{"compound": "tetragonal NiPtZr4", "space_group": "I422", "method": "DFT-r2SCAN", "shortest Ni–Pt distance [Å]": 2.66, "shortest Zr–Pt distance [Å]": 2.81}
{"compound": "monoclinic AuHK2O", "space_group": "P21/m", "method": "DFT-r2SCAN", "shortest O–H distance [Å]": 0.97, "shortest K–O distance [Å]": 2.57, "shortest K–Au distance [Å]": 3.38}
{"compound": "Zr6C5", "space_group": "C2/c", "method": "DFT-r2SCAN", "shortest Zr–C distance [Å]": 2.25}
{"compound": "hexagonal Au2Hf3In3", "space_group": "P-62m", "method": "DFT-r2SCAN", "shortest Hf–Au distance [Å]": 2.86, "shortest Au–In distance [Å]": 3.04}
{"compound": "rhombohedral LiNp3O12Tl2", "space_group": "R-3m", "method": "DFT-r2SCAN", "shortest Np–O distance [Å]": 1.80, "shortest Li–O distance [Å]": 2.06, "shortest Tl–O distance [Å]": 3.07}
{"compound": "cubic MgO6Ra2Te", "space_group": "Fm-3m", "method": "DFT-r2SCAN", "shortest Te–O distance [Å]": 1.95, "shortest Mg–O distance [Å]": 2.19, "shortest Ra–O distance [Å]": 2.93}
{"compound": "orthorhombic Pb4S3Se", "space_group": "Cmmm", "method": "r2SCAN+rVV10", "shortest Pb–S distance [Å]": 2.96, "shortest Pb–Se distance [Å]": 3.03}
{"compound": "tetragonal Sc3Si2", "space_group": "P4/mbm", "method": "DFT-r2SCAN", "distance between nearest silicon atoms [Å]": 2.42, "shortest Sc–Si distance [Å]": 2.79}
{"compound": "La6P3TeS2", "space_group": "C2/m", "method": "r2SCAN+rVV10", "shortest La–P distance [Å]": 2.90, "shortest La–S distance [Å]": 3.02, "shortest La–Te distance [Å]": 3.17}
{"compound": "W2CrRh9", "space_group": "P4/mmm", "method": "DFT-r2SCAN", "shortest W–Rh distance [Å]": 2.64, "distance between nearest rhodium atoms [Å]": 2.69, "shortest Cr–Rh distance [Å]": 2.71}
{"compound": "CaMnPtGe2", "space_group": "I-4m2", "method": "DFT-r2SCAN", "distance between nearest germanium atoms [Å]": 2.49, "shortest Mn–Ge distance [Å]": 2.53, "shortest Pt–Ge distance [Å]": 2.53, "shortest Ca–Ge distance [Å]": 3.17}
{"compound": "orthorhombic Au2In4Mg5", "space_group": "Pbam", "method": "DFT-r2SCAN", "shortest Mg–Au distance [Å]": 2.75, "shortest Au–In distance [Å]": 2.86, "shortest Mg–In distance [Å]": 3.07}